chalcopyrite copper gallium diselenide, Mo at the Ga position, site fraction 1/8 by SOGGA (remark: doubtful: it includes the strain energy of another functional's geometry) → ΔE_sub 2.66 eV